1. V2AlC [P63/mmc], Rh on V's site: r2SCAN meta-GGA μ(Rh) 0 μ_B, Ω$_{rel}$ 2.1 Å^3, closest Rh-C contact 2.17 Å, closest Rh-Al contact 2.57 Å
2. anatase TiO2 with 3 Sb for Ti and 1 Li for Ti in 16 formula units, lowest arrangement found, stress-free, space group C2, the ideal anatase cell's axes a ≤ b: DFT-LDA (remark: not checked against measurements; includes local shifts around the defects) mean polar displacement Δ_Ti along a 0.006 Å, mean Ti polar displacement along the b axis 0.006 Å, site-averaged Ti polar displacement δ$_c$ 0.000 Å, polarization estimated from nominal ionic charges 0.7 μC cm⁻²